DFT results

According to PBE0-D3(BJ)//ωB97X-D3(BJ), the gas-phase dissociative electron attachment e⁻ + AlH(CF3) → Al(CF3)⁻ + H (remark: not checked against measurements) has a 0 K thermochemical limit for the reaction of 1.15 eV.

According to ωB97M-V//ωB97X-D3(BJ), the gas-phase ion-pair formation e⁻ + WMe6 → WMe5⁺ + CH3⁻ + e⁻ (remark: not checked against measurements) has a 0 K thermochemical limit for the reaction of 8.04 eV.